Simulation summary

Within rev-vdW-DF2, Al(CH₂CHCH₂)(C₂H₅)(a) → Al(C₂H₅)(a) + CH₂CHCH₂(a), NiAl(110), Al/Ni termination (remark: this method missed its lab check; no saddle was found on the path) is found to have an energy barrier of the proposed pathway from the adsorbed reactant of 0.24 eV.
V_O in a-In-Zn-O (In:Zn = 5:1) (site-averaged value) was studied in HISS (remark: a learned potential made the glass; not checked against measurements; leaves out sites that trap nothing, so probably too deep for the whole film; some of its traps are shallow in r2SCAN, and may ionise in a larger cell), where its (0/2+) CTL below the CBM equals -0.29 eV, its thermodynamic transition level ε(+2/0) measured downwards from the CBM, after any downhill hop in each charge state equals -0.62 eV and its +2/0 transition level below the conduction band, with both charges kept at one site equals -0.05 eV.
Within PBEsol on HSE06 geometries, a defect pair of a nitrogen self-interstitial and aluminum incorporated on the gallium sublattice in gallium(III) nitride (spin-1/2 center with charge 0 and roughly C1 symmetry) is found to have a total spin-up minus spin-down population of the Al atoms of 0.01 electrons, a total spin-up minus spin-down population of the Ga atoms of 0.08 electrons and a total spin-up minus spin-down population of the N atoms of 0.91 electrons.
the gas-phase ion-pair formation e⁻ + GaH2(SiMe3) → GaH2⁻ + SiMe3⁺ + e⁻ was studied in B2GP-PLYP-D3(BJ)//ωB97X-D3(BJ) (remark: not checked against measurements), where its minimum energy thermochemically required for the reaction at 0 K equals 8.06 eV.
Phosphorus incorporated on the aluminum sublattice in alpha-aluminum oxide in R3̄c, no. 167 (charge +1, spin 1/2, about C3 symmetry, nucleus: O with 4 Al at 1.85 to 1.97 Å, 4.88 Å from the atom with the most spin, mean of 3 alike) was studied in r²SCAN on HSE06 geometries (remark: this charge is never the stable one; in a test radical the isotropic part was over 25% off the all-electron value), where its ¹⁷O isotropic hyperfine coupling constant equals -4.64 MHz and its anisotropic part b of the ¹⁷O hyperfine interaction (A∥ = a_iso + 2b) equals -0.98 MHz.
heavily doped Si (Fd-3m) with N substituting for 1.56% of the host atoms (7.7×10²⁰ cm⁻³) (periodic impurity array (q = 0), undoped r2SCAN latt. params., site sym. 3m, w/o SOC) was studied in r2SCAN (remark: not checked against measurements; another form is close in energy, and other methods may prefer it), where its dopant-induced VB edge shift (host-core reference) equals -0.032 eV, its Bloch spectral weight of the VB edge equals 89 %, its N share of the VB edge equals 2.0 %, its valence-band-edge spin splitting ΔEv (minority − majority) equals -0.013 eV, its host-core-aligned shift of the conduction band minimum (CBM) with doping equals -0.052 eV and its remaining spectral weight at the bottom of the conduction band equals 51 %.
Within r²SCAN-D4//ωB97X-D3(BJ), the gas-phase dissociative ionization e⁻ + TeOBr → TeBr + O⁺ + 2 e⁻ (remark: not checked against measurements) is found to have a minimum energy thermochemically required for the reaction at 0 K of 17.48 eV.
Within PBE0-D3(BJ)//ωB97X-D3(BJ), the gas-phase dissociative ionization e⁻ + CoCp(CO)2 → Co(CO)2 + Cp⁺ + 2 e⁻ (remark: not checked against measurements) is found to have a minimum energy thermochemically required for the reaction at 0 K of 11.62 eV.
A nitrogen interstitial defect in cubic cerium dioxide (at the chemical-potential limit giving the lowest formation energy, Δμ(N) = -1.03 eV (elemental reference)) was studied in r²SCAN with HSE06 band edges (remark: a lower state may be missing; not checked against measurements), where its ΔEf(q = -3) with the Fermi energy at the VBM equals 14.58 eV and its defect formation energy E^f for a mid-gap Fermi level equals 4.70 eV.
the gas-phase dissociative electron attachment e⁻ + Mo(EtCp) → Mo⁻ + EtCp was studied in B2GP-PLYP-D3(BJ)//ωB97X-D3(BJ) (remark: not checked against measurements), where its minimum energy thermochemically required for the reaction at 0 K equals 1.84 eV.
A defect pair of an oxygen monovacancy and nitrogen incorporated on the oxygen sublattice in m-zirconium dioxide (defect charge +1, O sites with CN = 3 (host O–Zr 2.05–2.16 Å) and CN = 4 (host O–Zr 2.15–2.27 Å)) was studied in r2SCAN, where its Bader charge of one O atom 3.3 Å from the defect center equals -1.35 e, its Bader charge of one Zr atom 3.3 Å from the defect center equals 2.60 e, its Bader charge of one O atom 3.4 Å from the defect center equals -1.31 e, its Bader charge of one O atom 3.9 Å from the defect center equals -1.35 e, its Bader charge of one O atom 4.0 Å from the defect center equals -1.36 e and its Bader charge of one O atom 5.0 Å from the defect center equals -1.33 e.
Within LAK on r²SCAN geometries, a Zn atom (bonded to 4 O; 3.41 Å from the defect) at an O vacancy holding one H (charge -1; as H on metal; the missing O was bonded to 2 In and 1 Zn; nearest metals Zn at 1.8 Å, In at 2.1 Å, In at 2.3 Å, In at 3.3 Å and In at 3.4 Å) in amorphous In-Ga-Zn oxide (In:Ga:Zn = 2:1:3) (remark: such values missed their lab check; a learned potential made the glass; metals trap two of the electrons, and in HSE06 such forms are almost never as stable as charge +1; includes a lasting rearrangement of the glass) is found to have a QCC C_Q for Zn-67 of 21.2 MHz.